First-principles data

Within GGA-PBEsol, a neutral Pt-on-Pd antisite defect in intermetallic Sc4RhPt2Pd (R-3m) (32-atom cell, from the pure elements) is found to have a defect formation energy of -0.5 eV.
Within r²SCAN, V substituting for Au in A15 Ta3Au (Pm-3n) (6.25% V) is found to have a density of electronic states g(E) within roughly 0.4 eV on either side of the Fermi level of 0.981 states/eV per atom.